Computed values

Crystal, Space group, System, Functional, Remark, Result, measured
PtPdNi2Si4, Pm, +1% (100) biaxial strain, PBE, -, N(E) within ~0.2 eV of E_F 0.286 states/eV per atom; strain energy 2.365 meV atom⁻¹; direction-averaged in-plane stress σ_ip (positive for tension) 2.722 GPa, -
FePd, Pm-3m, -, SCAN, not the ground state, N(E) within ~0.2 eV of E_F 1.014 states/eV per atom; average electron speed at the Fermi level 3.695 10⁵ m/s; spin polarization P close to the Fermi level -71.75 %; largest local magnetic moment (spin contribution) 3.238 μ_B, "FePd (CuAu type, P4/mmm): ordered moment 2.9 μB (for Fe, ordered state)"
HfTi3Si2Ge2, Pm, -1% uniaxial strain parallel to [100], r2SCAN, -, N(E) within ~0.2 eV of E_F 0.259 states/eV per atom, -
HfSnNbSe6, P3m1, -, rev-vdW-DF2, -, N(E) within ~0.2 eV of E_F 0.306 states/eV per atom, -
TaMoN, P4/nmm, -0.8% uniaxial strain parallel to [100], PBE, -, N(E) within ~0.2 eV of E_F 0.258 states/eV per atom; strain energy 1.118 meV atom⁻¹; uniaxial stress σ (positive in tension) -3.624 GPa, -
WReS4, P-6m2, at a pressure of 3 GPa, LDA, -, N(E) within ~0.2 eV of E_F 0.547 states/eV per atom; largest local magnetic moment (spin contribution) 0.000 μ_B, -
NbSn3S8, -, nanosheet, revPBE, -, N(E) within ~0.2 eV of E_F 0.364 states/eV per atom, -
MgGePAs, R3m, -, revTPSS, -, N(E) within ~0.2 eV of E_F 0.326 states/eV per atom; average electron speed at the Fermi level 3.243 10⁵ m/s, -
BaCd2Se3, Cmmm, at a pressure of 2 GPa, PBEsol, -, N(E) within ~0.2 eV of E_F 0.215 states/eV per atom, -
GaVCSn, P3m1, -, PBE, -, N(E) within ~0.2 eV of E_F 0.598 states/eV per atom; average electron speed at the Fermi level 2.696 10⁵ m/s; spin polarization P close to the Fermi level 19.13 %; largest local magnetic moment (spin contribution) 0.297 μ_B, -
Mg2SnCdS4, P4/mmm, -, PBE, -, N(E) within ~0.2 eV of E_F 0.073 states/eV per atom, -
W3GeSi5, Cm, -1.5% uniaxial strain parallel to [010], revTPSS, doubtful, N(E) within ~0.2 eV of E_F 0.093 states/eV per atom, -
Hg5STe4, I4/mmm, at a pressure of 1.5 GPa, PBE, -, N(E) within ~0.2 eV of E_F 0.556 states/eV per atom, -
Sr3Hg, Fm-3m, at the lattice parameters of Sr3In, LDA+SOC, -, N(E) within ~0.2 eV of E_F 0.966 states/eV per atom; average electron speed at the Fermi level 2.725 10⁵ m/s, -
Co2GaAl, P4/mmm, +2% (110) biaxial strain, RPBE, -, N(E) within ~0.2 eV of E_F 0.577 states/eV per atom; average electron speed at the Fermi level 2.446 10⁵ m/s; strain energy 9.437 meV atom⁻¹; direction-averaged in-plane stress σ_ip (positive for tension) 5.941 GPa, -
NbWSe4, P-6m2, "uniaxial ε_[1-100] = -4.5%, ε_⊥ = 0", PBE, -, N(E) within ~0.2 eV of E_F 0.466 states/eV per atom, -